| crystal | system | theory | remark | vertical optical emission energy, conduction band to defect, charge 0 before capture [eV] | optical ionization energy (vertical) for electron detrapping from charge -1 [eV] | vertical optical emission energy, defect to valence band, charge -1 before capture [eV] | vertical photoionisation energy for hole release from charge state 0 [eV] |
|---|---|---|---|---|---|---|---|
| diamond (C) | Ti<sub>C</sub>, overall spin moment 0 μB when the defect charge is 0, 1 μB when it is -1 | HSE06 | such energies were too low in their lab check | 0.37 | 1.24 | 4.05 | 4.92 |